Calculated properties

Crystal  Symmetry  System  Functional  Remark  Result
MgZnS2  No. 26  -  mBJ  -  calculated bandgap energy 4.2 eV
HfTi2N3  P-3m1  -  PBEsol  -  c33 491.1 GPa; c44 213.5 GPa; VRH Poisson's ratio 0.234; vL (polycrystal) 7.807 km s⁻¹; transverse sound velocity vt of the polycrystalline aggregate 4.603 km s⁻¹; elastic-constant Debye temperature TD 704.4 K
AlB5N6  No. 8  two-dimensional structure, 1L  rev-vdW-DF2  doubtful  CBM depth below vacuum 2.5 eV
InAlSb2  P3m1  (11-20) surface, 4.5 Å film  PBEsol  -  E_vac − E_VBM 5.2 eV